The (11-21) face of hexagonal YPdAl (space group P-62m, hexagonal) was studied in DFT-r2SCAN (remark: on the YPd side of (11−21), next to Pd and Y), where its energy of H2S's fragments side by side in r2SCAN equals -1.73 eV. Within DFT-r2SCAN, Rb<sub>3</sub>CuO<sub>2</sub> (space group P2<sub>1</sub>/c, monoclinic) is found to have a calculated band gap of 1.88 eV. Within DFT-r2SCAN, lanthanum dodecaboride (space group Fm-3m, cubic) is found to have a bulk modulus of 217 GPa. The (0001) face of Li<sub>3</sub>Rh<sub>2</sub>Bi<sub>2</sub> (space group R3m, rhombohedral) (slab: large) was studied in RPBE, where its adsorption energy of O by RPBE equals -0.99 eV, its adsorption energy of OH by RPBE equals -1.83 eV and its adsorption energy of O less that of OH by RPBE equals 0.84 eV.